At the r2SCAN level, WNi3Cu2 [Pmmn] shows a volume of 11.5 A^3/atom. At the r2SCAN level, MnN [F-43m] shows a max. atomic moment of 2.84 μB, a volume magnetization μ0M of 0.00 T, a spin polarization ratio at the Fermi energy (absolute value) of 0.00 % and a ferromagnetic stabilization energy relative to the lowest competing magnetic order of -151.4 meV per magnetic atom. Measurements on MnN (θ, tetragonally distorted rocksalt, I4/mmm) find an ordered moment of 3.3 μB (for Mn, 298 K, neutron powder diffraction).